First-principles data

[SevenNet-l3i5+D3(BJ) (machine-learned potential)] monoclinic RbK3Ga4H4 (#6): aggregate shear-wave velocity VS = 1.961 km/s, Debye temperature from elastic wave velocities = 234.6 K
[PET-OMat-S (machine-learned potential)] monoclinic FeCo5B2 (#4): aggregate shear-wave velocity VS = 3.353 km/s, Debye temperature from elastic wave velocities = 528.7 K